Compound	Space group	Case	Method	Remark	Result	experimental value
amorphous Si3N4, surface groups: 4.3 NH2/nm² + 4.3 NH/nm²	-	reaction N-H* + SiH3(NiPr2) → N-SiH3* + HNiPr2 (SiH3(NiPr2) = (diisopropylamino)silane), 1.16 nm² cell, gas at 10 Pa	transition-state theory on rev-vdW-DF2//r2SCAN+rVV10	this method missed its lab check on sticking probabilities; a lower path may exist; its edge-sharing tetrahedra may be unusually reactive; one patch of a glass that a learned potential made; the slab has a lower form	log10 of the net turnover frequency in s⁻¹ at 150 °C, neglecting competing reactions -8.9; log10 of the net turnover frequency in s⁻¹ at 250 °C, neglecting competing reactions -7.7; log10 of the net turnover frequency in s⁻¹ at 350 °C, neglecting competing reactions -6.8; log10 of the net turnover frequency in s⁻¹ at 450 °C, neglecting competing reactions -6.1	-
Si(100)-2×1 surface with one OH and one H per dimer and all OH groups aligned on one side of the row	-	reaction O-H* + SiCl4 → O-SiCl3* + HCl (first ligand exchange), 1.18 nm² cell	transition-state theory on RPBE//r2SCAN+rVV10	r2SCAN+rVV10 missed its lab check on barriers	log10(r/s⁻¹) per free site from the gas at 1 Torr and 100 °C -17.9; log10(r/s⁻¹) per free site from the gas at 1 Torr and 200 °C -14.0; log10(r/s⁻¹) per free site from the gas at 1 Torr and 300 °C -11.5; log10(r/s⁻¹) per free site from the gas at 1 Torr and 400 °C -9.6	-
rhodium	No. 225	Co dissolved	RPBE on r2SCAN geometries	the same calculation in r2SCAN missed its lab check on differences between solutes	activation energy for vacancy-mediated diffusion at equilibrium, referenced to the most stable site 3.22 eV	-
clean mixed-dimer InP(001)-(2×4) surface	-	reaction Sb(CH3)3(g) → Sb(CH3)2* + CH3* (dissociative adsorption; Sb(CH3)2 goes to the In atom and CH3 to the P atom) at the two atoms of one dimer (bare In and bare P), 2.77 nm² cell	r2SCAN+rVV10	-	Bader atomic charge Q(In) of the reacting atom in the transition-state structure 0.34 e; Bader atomic charge Q(P) of the reacting atom in the transition-state structure -0.75 e; Bader atomic charge Q(Sb) of the reacting atom in the transition-state structure 0.72 e; Bader atomic charge Q(C) of the reacting atom in the transition-state structure -0.14 e	-
gas-phase dissociative ionization e⁻ + HNEtMe → NHEt⁺ (rearranged) + CH3 + 2 e⁻	-	parent molecule: ethylmethylamine	PBE0-D3(BJ)//ωB97X-D3(BJ)	-	thermochemical threshold at 0 K 8.71 eV	-
zinc blende gallium phosphide	No. 216	Mg-for-Ga substitution (MgGa)	DD-RSH-CAM + a hydrogenic model with r2SCAN's band mass	this method missed its lab check	(-1/0) level relative to the valence band maximum 0.06 eV; (-1/0) level's depth below the conduction band minimum 2.25 eV	GaP (F-43m): defect level above the valence band 0.0599 eV (for Mg, acceptor); GaP (zincblende, F-43m): defect level above the valence band 0.0599 eV (for Mg, acceptor, Ga site)
an isolated pair of neutral Mg and Re atoms	-	lowest electronic state found	scalar-relativistic r2SCAN	-	highest occupied molecular orbital energy at a separation of 0.6 Å -4.83 eV; highest occupied molecular orbital energy at a separation of 0.7 Å -4.69 eV; highest occupied molecular orbital energy at a separation of 0.8 Å -4.16 eV; highest occupied molecular orbital energy at a separation of 0.9 Å -3.95 eV; highest occupied molecular orbital energy at a separation of 1 Å -3.22 eV; highest occupied molecular orbital energy at a separation of 1.1 Å -3.66 eV	-
one In atom on a free-standing pristine WSe2 monolayer with the trigonal prismatic 1H structure	-	-	HSE06+rVV10 on r2SCAN+rVV10 geometries	not checked against measurements	through-plane migration barrier across the sheet from the landing site 5.21 eV	-
O vacancy with 2 N in place of 2 O beside it near the interface of amorphous Al2O3 on amorphous InGaZn4O7	-	0.1 Å into the amorphous Al2O3 from interface 1	HISS	one site in one model; a nearby site is lower; a lower state of another sort isn't counted; a lower structure may be missing; the defect moves or rebonds away from this site; includes a wider rearrangement of the stack; not checked against measurements	passivation reaction energy, atom exchange with N2 and O2 molecules, negative for an exothermic reaction, with the Fermi level at mid-gap of amorphous InGaZn4O7 6.19 eV	-
deposition of MoSi2(s) from MoBr4(g) and 2 Si2H6(g), releasing 2 SiBr2(g) and 6 H2(g)	-	-	rev-vdW-DF2	this method missed its lab check, putting depositions too far uphill	ΔE_elec of reaction -1.65 eV; Gibbs free energy of reaction at 200 °C and 1 bar partial pressure of each gas -4.50 eV; Gibbs free energy of reaction at 300 °C and 1 bar partial pressure of each gas -5.03 eV; Gibbs free energy of reaction at 400 °C and 1 bar partial pressure of each gas -5.56 eV	-
gas-phase dissociative ionization e⁻ + ZnMe2(NMe3) → ZnMe(NMe3)⁺ + CH3 + 2 e⁻	-	-	PBE0-D3(BJ)//ωB97X-D3(BJ)	not checked against measurements	thermochemical threshold at 0 K 7.76 eV	-
CH2CHCHC adsorbed on Ni(111)	-	-	rev-vdW-DF2	-	q_Bader(ads) -0.59 e; ΔWF on adsorption, 0.85 nm² per adsorbate -0.75 eV; ω_max of the adsorbate (harmonic) 3045 cm^-1	-
Co single atom on defective free-standing 1H-MoSe2 monolayer with one missing Mo atom	-	-	r2SCAN+rVV10	not checked against measurements; the atom falls into the opening, which then holds it; leaving the opening costs more	through-plane migration barrier across the sheet from the landing site 0.00 eV	-
gas-phase reaction GeCl3(OiPr) → GeCl3 + OiPr	-	-	a collision-limit estimate on ωB97M-V//PBE0-D3(BJ)	not checked against measurements	log₁₀ of the upper-bound high-pressure-limit rate coefficient in s⁻¹ at 200 °C -19.9; log₁₀ of the upper-bound high-pressure-limit rate coefficient in s⁻¹ at 300 °C -12.9; log₁₀ of the upper-bound high-pressure-limit rate coefficient in s⁻¹ at 400 °C -8.0	-
amorphous In2O3	-	O atom (bonded to 4 In at 2.15 to 2.41 Å), defect-free, quenched sample 2	r2SCAN with semicore states	such values missed their lab check; a learned potential made the glass	¹⁷O quadrupolar coupling constant C_Q -1.85 MHz	-
silanol-terminated SiO2 (α-cristobalite, (101) face) with 4.9 single ≡Si–OH sites per nm²	-	Si atom (in Cl2Si; bonded to 2 Cl, and to O of the surface) of the adsorbed product of the step O-Si(nPr)Cl2* + H → O-SiCl2* + C3H8 (earlier: Si(nPr)Cl3 binds at O-H and loses Cl as HCl), coverage 0.61 per nm²	r2SCAN+rVV10	the product may have lower forms	minimum Si–Cl bond length 2.05 Å; d_max(Si–Cl) 2.06 Å; Si–O bond length to the surface 1.62 Å; height above the topmost non-hydrogen atom of the adsorbate-free surface 1.3 Å	-
(10-14) MnCl2	-	reaction Mn* + Cl* + Hhfac(g) → Mn(hfac)* + HCl(g) at a top Mn atom (originally bonded to 5 Cl), 1.58 nm² cell	rev-vdW-DF2//r2SCAN+rVV10	not checked against measurements	reaction energy for uptake of the ligand 0.38 eV	-
unsupported 4-cation-layer HfO2 (101) slab cleaved from the tetragonal P42/nmc phase	-	indexed on a 3.6 × 3.6 × 5.2 Å cell, bare	HSE06 on r2SCAN+rVV10 geometries	not checked against measurements; the k-mesh can miss a band edge	ionization energy averaged over both surfaces 7.85 eV; electron affinity referenced to the mean vacuum level of the two surfaces 1.94 eV; theoretical E_gap (counting any surface states) 5.9 eV	-
gas-phase dissociation GeMeBr → GeBr + CH3	-	-	r2SCAN-D4//ωB97X-D3(BJ)	not checked against measurements	bond strength (BDE, 0 K) 2.48 eV	-
reaction Mo((CH3)3CN)2(N(CH3)2)2* → Mo((CH3)3CN)2(N(CH3)2)* + N(CH3)2* on Mo/N-terminated β-Mo2N(001)	-	-	rev-vdW-DF2	this method puts whole depositions too far uphill; the program warned about an electronic state	surface reaction energy ΔE, each adsorbate in its own cell -0.13 eV	-
amorphous gallium zinc oxide with an atomic Ga:Zn ratio of 1:1	-	Zn atom (neighbours O at 1.86, 1.92 and 1.97 Å; nearest metal Zn at 2.84 Å; 1.97 Å from the defect) at an O vacancy (charge +1; the missing O was bonded to 1 Ga and 3 Zn; nearest metals Zn at 1.9 Å, Zn at 2.0 Å, Zn at 2.1 Å, Ga at 2.1 Å and Ga at 3.2 Å)	DFT (r2SCAN)	not checked against measurements; a learned potential made the glass; the isotropic part lacks core polarization; this form is never the stable one in HSE06	isotropic HFCC of ⁶⁷Zn 41.1 MHz; ⁶⁷Zn hyperfine coupling A_xx (smallest-magnitude principal value) 35.6 MHz; intermediate-magnitude ⁶⁷Zn A-tensor principal component 38.8 MHz; principal value of A(⁶⁷Zn) with the largest magnitude 49.0 MHz	-
one Al atom on free-standing graphene with a divacancy whose 4 rim atoms are replaced by N	-	-	RPBE on r2SCAN+rVV10 geometries	the same calculation in r2SCAN+rVV10 missed its lab check	binding strength at the deepest site, measured from the isolated atom (positive if bound) 6.84 eV; ΔE_min (ref. adatom on pristine sheet) -6.19 eV	-
tungsten disilicide	No. 139	In hopping between interstitial positions	DFT (r2SCAN)	not checked against measurements; a lower, disordered structure isn't counted	migration barrier within the (001) plane 2.06 eV; upper limit on the migration energy for diffusion in all three dimensions 3.72 eV	-
gas-phase dissociation ZnEt(SH) → ZnEt + SH	-	-	CCSD(T)//ωB97X-D3(BJ)	not checked against measurements	bond strength (BDE, 0 K) 3.72 eV	-
gas-phase reaction Si(NHtBu)(NMe2)3 → Si(NMe2)3 + NHtBu	-	-	ωB97M(2)//PBE0-D3(BJ)	not checked against measurements	bond-breaking enthalpy at 298 K 443.9 kJ/mol	-
amorphous In-Ga-Zn oxide (In:Ga:Zn = 5:1:3)	-	Ga atom (bonded to 4 O; 2.94 Å from the defect) at an O vacancy (charge +2; the missing O was bonded to 2 In, 1 Ga and 1 Zn; nearest metals In at 2.3 Å, In at 2.3 Å, Zn at 2.5 Å, Ga at 2.9 Å and In at 3.3 Å)	HSE06 on r2SCAN geometries	such values missed their lab check; a learned potential made the glass; the structure isn't a minimum in HSE06; includes a lasting rearrangement of the glass; the sign means little, as η is near 1	NQCC C_Q for Ga-71 -22.9 MHz	-
BaCu2As2	No. 139	r2SCAN structure	DFT (r2SCAN)	-	⟨v_F⟩ 5.72 ×10⁵ m/s	-
α-PbO2-type (TiO2)_16 cell with Al occupying 1 and Sb occupying 1 of the Ti positions	-	lowest arrangement found, stress-free, space group P1	HSE06 on r2SCAN+rVV10 geometries	not checked against measurements; the α-PbO2-type cell's phonons weren't tested	theoretical E_gap 4.1 eV	-
Au	Fm-3m	free-standing 1.33 nm diameter [110] nanowire, 23 atoms per repeat	RPBE on rescaled r2SCAN geometries	not checked against measurements	energy per atom relative to the bulk crystal at 0 K 0.205 eV per atom; excess energy normalized by the nominal surface area at 0 K 0.60 J/m2	-
Mn at the coincidence interface of Cu(001) with TiN(001)	-	substituting on the most open Cu site, one solute atom per 0.83 nm², matched at 13:9 surface cells, rotated by 33.7°, TiN strained by 1.5% and 1.5%	DFT (r2SCAN)	not checked against measurements; an idealized interface, with no sites tried inside the TiN	E_seg relative to a substitutional site in bulk Cu (negative if bound) -0.46 eV	-
interstitial hydrogen close to the interface between Al2O3 and Al0.25Ga0.75N(0001)	-	5.0 Å into the amorphous Al2O3 from interface 1, the Ga face, (0001), of Al0.25Ga0.75N against Al2O3, bonded to 1 O at charge +1, bonded to 2 Al at charge -1	hybrid DFT (HSE06)	one site in one model	net spin polarization N↑ − N↓ in charge state +1 0.00 μB; nearest-neighbor distance of the H atom, to O, charge state +1 0.978 Å; partial charge of the hydrogen atom from intrinsic atomic orbitals, charge state +1 0.37 e	-
aqueous conversion of [Ge(H2SiO4)(OH)4]²⁻ (trigonal bipyramidal, singlet, ligand bound by 1 O, protonated at O ×2) to [Ge(H3SiO4)(OH)5]²⁻ (octahedral, singlet, ligand bound by 1 O, protonated at O ×3)	-	balanced by liquid water; ligand, in any protonation state: silicate	ωB97M-V/SMD//B3LYP-D4 with no outer waters	not checked against measurements	Gibbs energy change under standard-state conditions at 25 °C 3.3 kJ/mol	-